diamond cubic Si [Fd-3m], Te on Si's site next to interstitial H, charge +1, atom: Te with 4 Si at 2.59 to 3.08 Å, part of the defect by r2SCAN ΔSCF (remark: such values missed their lab check, which had only other elements; one k-point can split like atoms by about 0.3 eV) => Te 3d core-level binding energy shift relative to substitutional Te on the Si site in charge state +2 -0.83 eV, initial-state component of the Te 3d XPS chemical shift, referenced to tellurium substituting for silicon in the +2 charge state -0.92 eV, final-state relaxation contribution to the Te 3d BE shift (reference: Te on the Si sublattice at charge +2) 0.09 eV